DFT results

Calculations on the gas-phase reaction BEtCl2 → BEtCl + Cl with a collision-limit estimate on ωB97M-V//PBE0-D3(BJ) (remark: not checked against measurements) yield an upper-limit estimate of log10(k∞ / s⁻¹) at T = 200 °C of -39.8, an upper-limit estimate of log10(k∞ / s⁻¹) at T = 300 °C of -29.9 and an upper-limit estimate of log10(k∞ / s⁻¹) at T = 400 °C of -22.9.
Calculations on the gas-phase reaction CoCp(CO)(PH3) → CoCp(CO) + PH3 with a collision-limit estimate on r2SCAN-D4//PBE0-D3(BJ) (remark: not checked against measurements) yield an upper-limit estimate of log10(k∞ / s⁻¹) at T = 200 °C of 4.7, an upper-limit estimate of log10(k∞ / s⁻¹) at T = 300 °C of 7.2 and an upper-limit estimate of log10(k∞ / s⁻¹) at T = 400 °C of 8.8.
With a collision-limit estimate on ωB97M-V//PBE0-D3(BJ), we obtain for the gas-phase reaction MgCl(OiPr) → MgCl + OiPr (remark: not checked against measurements) an upper-limit estimate of log10(k∞ / s⁻¹) at T = 200 °C of -26.1, an upper-limit estimate of log10(k∞ / s⁻¹) at T = 300 °C of -18.3 and an upper-limit estimate of log10(k∞ / s⁻¹) at T = 400 °C of -12.9.
With a collision-limit estimate on r2SCAN-D4//PBE0-D3(BJ), we obtain for the gas-phase reaction WOF4 → WF4 + O (remark: not checked against measurements) an upper-limit estimate of log10(k∞ / s⁻¹) at T = 200 °C of -62.3, an upper-limit estimate of log10(k∞ / s⁻¹) at T = 300 °C of -48.3 and an upper-limit estimate of log10(k∞ / s⁻¹) at T = 400 °C of -38.5.
Calculations on the gas-phase reaction Co(hfac)2 → Co(hfac) + hfac (hfac: hexafluoroacetylacetonato) with a collision-limit estimate on r2SCAN-D4//PBE0-D3(BJ) (remark: not checked against measurements) yield an upper-limit estimate of log10(k∞ / s⁻¹) at T = 200 °C of -27.6, an upper-limit estimate of log10(k∞ / s⁻¹) at T = 300 °C of -19.0 and an upper-limit estimate of log10(k∞ / s⁻¹) at T = 400 °C of -13.0.
With a collision-limit estimate on r2SCAN-D4//PBE0-D3(BJ), we obtain for the gas-phase reaction CoCp(CO)(NCMe) → CoCp(CO) + MeCN (NCMe: acetonitrile) (remark: not checked against measurements; a ground state's spin is unsure) an upper-limit estimate of log10(k∞ / s⁻¹) at T = 200 °C of 8.3, an upper-limit estimate of log10(k∞ / s⁻¹) at T = 300 °C of 10.0 and an upper-limit estimate of log10(k∞ / s⁻¹) at T = 400 °C of 11.2.
With a collision-limit estimate on ωB97M-V//PBE0-D3(BJ), we obtain for the gas-phase reaction SeMeF → SeMe + F (remark: not checked against measurements) an upper-limit estimate of log10(k∞ / s⁻¹) at T = 200 °C of -20.8, an upper-limit estimate of log10(k∞ / s⁻¹) at T = 300 °C of -14.4 and an upper-limit estimate of log10(k∞ / s⁻¹) at T = 400 °C of -9.8.
With a collision-limit estimate on PBE0-D3(BJ), we obtain for the gas-phase reaction AlMeCl2(PH3) → AlMeCl2 + PH3 (remark: not checked against measurements) an upper-limit estimate of log10(k∞ / s⁻¹) at T = 200 °C of 9.5, an upper-limit estimate of log10(k∞ / s⁻¹) at T = 300 °C of 10.8 and an upper-limit estimate of log10(k∞ / s⁻¹) at T = 400 °C of 11.7.